DFT results

| Compound | Space group | System | Method | Remark | Result |
|---|---|---|---|---|---|
| Hg4TeSSe2 | P3m1 | 1 + 1 superlattice | DFT (PBE) | doubtful | elastic constant C44 10.87 GPa; Poisson's ratio (Hill average) 0.371; longitudinal speed of sound in a polycrystal 2.749 km/s; transverse speed of sound in a polycrystal 1.246 km/s; elastic Debye temperature 132.3 K |
| WMoSe2S2 | #187 | 2 + 2 superlattice | rev-vdW-DF2 | - | elastic constant C44 14.82 GPa; highest zone-centre vibration of the computed cell 416.4 cm⁻¹; Poisson's ratio (Hill average) 0.217 |
| FeCoPtNi | #160 | - | EAM (force field) | - | elastic constant C44 45.09 GPa |
| ordered AlAs0.5P0.5 | #160 | - | SevenNet-l3i5 (machine-learned potential) | - | elastic constant C44 30.84 GPa; highest zone-centre vibration of the computed cell 401.4 cm⁻¹ |
| GaAlBiSb | #156 | 1 + 1 superlattice | DFT (PBEsol) | - | elastic constant C44 19.79 GPa; highest zone-centre vibration of the computed cell 309.2 cm⁻¹ |
| BaSrPt2P2 | #164 | - | PET-OMat-S (machine-learned potential) | - | elastic constant C44 29.02 GPa; highest zone-centre vibration of the computed cell 289.8 cm⁻¹ |
| Zn4TeSSe2 | #156 | 1 + 1 superlattice | PET-MAD-S 1.6 (machine-learned potential) | - | elastic constant C44 24.89 GPa; Poisson's ratio (Hill average) 0.291; longitudinal speed of sound in a polycrystal 4.359 km/s; transverse speed of sound in a polycrystal 2.368 km/s; elastic Debye temperature 275.1 K |
| RuCoNi | #156 | - | MACE-MPA-0 (machine-learned potential) | - | elastic constant C44 113.4 GPa; highest zone-centre vibration of the computed cell 239.8 cm⁻¹ |
| Pb2Sn2TeSSe2 | #123 | 1 + 1 superlattice | DFT (PBEsol) | - | elastic constant C44 15.38 GPa; Poisson's ratio (Hill average) 0.277; longitudinal speed of sound in a polycrystal 3.537 km/s; transverse speed of sound in a polycrystal 1.964 km/s; elastic Debye temperature 214.6 K |
| Cd3HgSeSTe2 | #156 | 1 + 1 superlattice | PET-MAD-S 1.6 (machine-learned potential) | - | elastic constant C44 7.84 GPa; highest zone-centre vibration of the computed cell 259.0 cm⁻¹; Poisson's ratio (Hill average) 0.384; longitudinal speed of sound in a polycrystal 3.115 km/s; transverse speed of sound in a polycrystal 1.354 km/s; elastic Debye temperature 144.7 K |
| KSnSb | P63mc | - | r2SCAN meta-GGA | - | elastic constant C44 14.52 GPa; Poisson's ratio (Hill average) 0.241; longitudinal speed of sound in a polycrystal 3.227 km/s; transverse speed of sound in a polycrystal 1.885 km/s; elastic Debye temperature 187.1 K |
| BaSrCa2N2Cl2 | #160 | 1 + 1 superlattice | PET-MAD-S 1.6+D3(BJ) (machine-learned potential) | - | elastic constant C44 36.75 GPa; Poisson's ratio (Hill average) 0.228; longitudinal speed of sound in a polycrystal 5.162 km/s; transverse speed of sound in a polycrystal 3.063 km/s; elastic Debye temperature 362.6 K |